DFT results

Within DFT-r2SCAN, monoclinic ordered WGe0.5Si1.5 (space group Cm) (-1% uniaxial strain parallel to [001]) is found to have a largest Si–ligand distance in the first coordination shell of 2.670 Å and an average transverse strain of 0.194 %. Within DFT-PBEsol, Ni2In-type Mn2Sn is found to have a heat of formation of 0.18 eV/atom. rhombohedral ordered Hf0.5Ti0.5TaSi2 (space group R3m) was studied in DFT-PBEsol, where its density of electronic states g(E) within roughly 0.2 eV on either side of the Fermi level equals 0.590 states/eV per atom. NbMo3N4 (space group P-3m1) (on the lattice of HfMo3N4) was studied in DFT-PBEsol, where its mean nearest-neighbor separation equals 2.182 Å and its average Nb-site bond length (6 nearest neighbors) equals 2.218 Å. Within PET-OMAD-S+D3(BJ) (machine-learned potential), β-zinc metaphosphate (+1% (001) biaxial strain) is found to have a strain-induced change in total energy of 0.673 meV per atom and an average in-plane stress (σxx + σyy)/2 (tensile > 0) of 0.850 GPa. tetragonal Ba3ZrSn2O9 (space group P4/mmm) was studied in rigid-ion Morse (force field), where its K0 equals 163 GPa. Within DFT-PBE, trigonal InBAsSb (space group P3m1) is found to have a K0 of 62 GPa. Within DFT-PBE, TiYAl2O6 (space group P-3m1) (+6.75% shear strain between [1-100] and [0001]) (remark: doubtful: the average over energy may be far from the value at the Fermi level itself, and can even change the other way) is found to have a density of electronic states g(E) within roughly 0.2 eV on either side of the Fermi level of 0.256 states/eV per atom. MgCu2-type BaPd2 (under biaxial strain of +2.4% in the (001) plane, other dimensions fixed) was studied in PBE+rVV10L, where its computed band gap Eg equals 0.00 eV. orthorhombic Eu2MgO3 (space group Immm) (-0.8% (010) biaxial strain) was studied in DFT-PBEsol, where its density of electronic states g(E) within roughly 0.2 eV on either side of the Fermi level equals 0.555 states/eV per atom, its degree of spin polarisation around EF equals 90.97 %, its largest atomic spin magnetic moment equals 6.590 μB, its strain-induced change in total energy equals 1.673 meV per atom and its average in-plane stress (σxx + σyy)/2 (tensile > 0) equals -2.283 GPa. Within DFT-PBE, Mg2SnSiN4 (space group I-4) (-1.5% biaxial strain in the (100) plane) is found to have a volume per atom of 12.3 A^3/atom. hexagonal ZrRuB (space group P-62m) was studied in DFT-PBEsol, where its volume per atom equals 13.0 A^3/atom. YScAl2N4 (space group P2/m) was studied in DFT-PBE, where its computed smallest valence-to-conduction band gap at the same k-point equals 0.696 eV. trigonal Au2BiScO4 (space group P-3m1) was studied in DFT-HSE06, where its computed band gap Eg equals 2.23 eV. Within DFT-PBE, kalininite (zinc thiochromite) (FM state) is found to have a unit cell dimension a of 10.03 Å, a theoretical density of 3.914 g cm⁻³ and a mean nearest-neighbor separation of 2.370 Å. When ZnCr2S4 (kalininite, spinel, Fd-3m) is measured, the density is 4.045 g/cm³ (natural mineral with minor Cu, V and Sb, calculated from X-ray cell). When ZnCr2S4 (spinel, Fd-3m) is measured, a = 9.983 Å. monoclinic TiSi2O6 (space group C2) was studied in HSEsol, where its computed smallest valence-to-conduction band gap at the same k-point equals 5.967 eV.